Simulation summary

With LDA, we obtain for In2Ga2Al2N3AsP2 in P1 (remark: doubtful: it includes the strain energy of another functional's geometry) a ΔE_mix vs. R3 Ga4Al2N3AsP2 and R3 In4Al2N3AsP2 of -48.33 meV per atom.